hybrid DFT (HSE06) predicts that Fe on W's site in 2H-WS2 in P63/mmc has a minimum Fe–S interatomic distance in charge state 0 of 2.41 Å, an iron displacement from the lattice site in the 0 charge state of 0.02 Å, a minimum Fe–S interatomic distance in charge state -1 of 2.41 Å, an iron displacement from the lattice site in the -1 charge state of 0.06 Å, a minimum Fe–S interatomic distance in charge state -2 of 2.39 Å and an iron displacement from the lattice site in the -2 charge state of 0.04 Å.